Computed values

Formula	Space group	Method	Average atomic basin volume of scandium from Bader analysis [Å³]	Average atomic basin volume of manganese from Bader analysis [Å³]	Average atomic basin volume of tin from Bader analysis [Å³]
Sc6MnSn2	P-62m	r2SCAN meta-GGA	14.4	38.9	40.9